Within r2SCAN, the (0001) face of Fe3Pt (No. 166) (3.4 Å film) is found to have a density of states within about 0.2 eV of the Fermi level of 0.542 states/eV per atom, a spin polarisation near the Fermi level of -40.49 % and a largest spin moment on one atom of 3.171 μB. A (100) thin film of NbPt6Ni2 (about 11 Å thick (on the ordered crystal's own axes)) was studied in optB88-vdW, where its density of states within about 0.2 eV of the Fermi level equals 0.903 states/eV per atom. The (0 0 1) face of CaGa2Sn (No. 62) (11.3 Å film) was studied in HISS (remark: doubtful), where its density of states within about 0.2 eV of the Fermi level equals 0.330 states/eV per atom. PdPtSb2 (No. 164) was studied in r2SCAN+SOC, where its density of states within about 0.2 eV of the Fermi level equals 0.474 states/eV per atom and its mean Fermi velocity equals 6.848 10⁵ m/s. Within BEEF-vdW, the (0 1 0) face of Pd6ZnIn5 (No. 12) (13.7 Å film) (remark: doubtful: the k-mesh, or the interpolation on it, may be too coarse) is found to have a density of states within about 0.2 eV of the Fermi level of 0.405 states/eV per atom. Within r2SCAN+rVV10, the (1 1 0) face of Ru2PtNiAl4 (No. 123) (10.6 Å film) (remark: doubtful) is found to have a density of states within about 0.2 eV of the Fermi level of 0.427 states/eV per atom. Within PBEsol, the (1 0 0) face of Sc2Ti2Sn2O (No. 139) (6.2 Å film) is found to have a density of states within about 0.2 eV of the Fermi level of 1.230 states/eV per atom. Within r2SCAN, the (001) surface of MgIr2O6 (P42/mnm) (13.9 Å film) is found to have a density of states within about 0.2 eV of the Fermi level of 0.552 states/eV per atom. Within r2SCAN, the (1 0 0) face of SrAg4Ge2 (No. 65) (6.6 Å film) is found to have a density of states within about 0.2 eV of the Fermi level of 0.424 states/eV per atom. Within r2SCAN, the (1 1 0) face of Sc8C2N3 (No. 12) (16.6 Å film) is found to have a density of states within about 0.2 eV of the Fermi level of 0.620 states/eV per atom. Within HSE06, the (11-20) face of BaGaAl (No. 187) (8.9 Å film) (remark: doubtful) is found to have a density of states within about 0.2 eV of the Fermi level of 0.392 states/eV per atom. Within HSE06, the (1 0 0) face of Nb6VPt (No. 139) (4.6 Å film) (remark: doubtful) is found to have a density of states within about 0.2 eV of the Fermi level of 0.967 states/eV per atom. The (110) surface of Ti3Fe2Ga (P4/mmm) (6.2 Å film) was studied in rMS-RPBEl, where its density of states within about 0.2 eV of the Fermi level equals 0.856 states/eV per atom. RhCo8 (No. 139) was studied in PBEsol, where its density of states within about 0.2 eV of the Fermi level equals 1.189 states/eV per atom, its spin polarisation near the Fermi level equals -56.34 %, its shear modulus (Hill average) equals 115.9 GPa, its Young's modulus (Hill average) equals 299.3 GPa, its elastic constant C11 equals 429.8 GPa and its elastic constant C12 equals 102.7 GPa. Within GAM, WIr (No. 123) is found to have a density of states within about 0.2 eV of the Fermi level of 0.435 states/eV per atom and a mean Fermi velocity of 7.715 10⁵ m/s. The (1 0 1) face of Ca3Ag2Zn (No. 123) (6.9 Å film) was studied in PBEsol (remark: doubtful), where its density of states within about 0.2 eV of the Fermi level equals 0.687 states/eV per atom. Within r2SCAN-L, RuCo2Al3 (No. 123) is found to have a density of states within about 0.2 eV of the Fermi level of 0.376 states/eV per atom. The (101) surface of Mg5Y (P4/mmm) (10.0 Å film) was studied in TM, where its density of states within about 0.2 eV of the Fermi level equals 0.810 states/eV per atom. An atomically thin sheet of Hf2NbTe6 (No. 12) (1 layer) was studied in HSE06+D3(BJ), where its density of states within about 0.2 eV of the Fermi level equals 0.370 states/eV per atom. The (100) surface of Co2Zn2Ga (P4/mbm) (8.8 Å film) was studied in PBEsol, where its density of states within about 0.2 eV of the Fermi level equals 0.704 states/eV per atom, its spin polarisation near the Fermi level equals -45.92 % and its largest spin moment on one atom equals 1.265 μB. Within PBEsol, CaNiAgGe (No. 129) is found to have a density of states within about 0.2 eV of the Fermi level of 0.623 states/eV per atom, a shear modulus (Hill average) of 15.83 GPa, a Young's modulus (Hill average) of 43.54 GPa, an elastic constant C11 of 96.64 GPa, an elastic constant C12 of 39.78 GPa and an elastic constant C13 of 50.39 GPa. Within r2SCAN, the (10-10) face of CrFe3Sb4 (No. 164) (10.2 Å film) is found to have a density of states within about 0.2 eV of the Fermi level of 0.631 states/eV per atom, a spin polarisation near the Fermi level of -22.88 % and a largest spin moment on one atom of 3.421 μB. The (1 0 0) face of W5Ag2 (No. 12) (9.2 Å film) was studied in HSE12s, where its density of states within about 0.2 eV of the Fermi level equals 0.484 states/eV per atom. The (1 1 0) face of IrGe2 (No. 225) (8.4 Å film) was studied in r2SCAN, where its density of states within about 0.2 eV of the Fermi level equals 0.467 states/eV per atom.